With PBEsol ΔSCF on r2SCAN+rVV10 geometries, we obtain for a surface Co atom (bonded to H and 9 Co; level with the adsorbate-free surface's top heavy atom; one of 2 alike) beside the adsorbed product of the step OH* → O* + H* (earlier: OH is adsorbed alone) on bare Co(0001) (coverage 1.19 per nm²) (remark: its calibration, in a metal, may not carry over; the product may have lower forms; about the mean of a spin-split line) an E_B(Co 2p3/2) (E_F = 0, calibrated to one experimental line) of 778.15 eV.